First-principles data

| Compound | Symmetry | System | Theory | Remark | Formation energy per atom [eV per atom] | measured |
|---|---|---|---|---|---|---|
| Ta3VSe10 | No. 8 | - | DFT (PBEsol) | - | -0.27 | - |
| Ga2AlN2Sb | No. 156 | - | rev-vdW-DF2 | - | -0.48 | - |
| TaCr2 | P63/mmc | - | PET-OMat-S (machine-learned potential) | - | -0.12 | TaCr2 (cubic, Fd-3m): formation enthalpy = -27 kJ/mol, or -0.0933 eV/atom (298 K) |
| InSbSTe2 | - | isolated sheet | DFT (LDA) | doubtful: it includes the strain energy of another functional's geometry | -0.15 | - |
| Ag3CoF6 | No. 148 | - | PBE+U | - | -1.62 | - |
| Cs2PtAuF6 | No. 225 | - | TPSS | doubtful: it includes the strain energy of another functional's geometry | -1.65 | - |
| SrPbZr2O6 | No. 38 | - | BLYP | doubtful: it includes the strain energy of another functional's geometry | -3.07 | - |
| SnMoS4 | No. 10 | - | r2SCAN+rVV10 | - | -0.57 | - |
| Sc2O3 | No. 167 | - | SevenNet-l3i5 (machine-learned potential) | - | -3.52 | Sc2O3 (Ia-3): formation enthalpy = -1910.6 kJ/mol |
| CdSnO2 | Imma | - | DFT (LDA) | doubtful: it includes the strain energy of another functional's geometry | -1.24 | - |
| YSc2In2N5 | No. 8 | - | SevenNet-0 (machine-learned potential) | - | -1.01 | - |
| GaTaC2 | No. 186 | - | PET-OMat-S+D3(BJ) (machine-learned potential) | - | 0.32 | - |
| ordered Sn0.1Ge0.6Si0.3 | No. 8 | - | DFT (PBEsol) | - | 0.04 | - |
| CdSiN2 | No. 156 | - | PET-OMAD-S (machine-learned potential) | - | -0.24 | - |
| SrGd2FeS5 | No. 140 | - | PBE+U | - | -1.90 | - |
| ordered Hf0.75Zr0.25O2 | No. 123 | - | DFT (PBEsol) | doubtful: it includes the strain energy of another functional's geometry | -3.61 | - |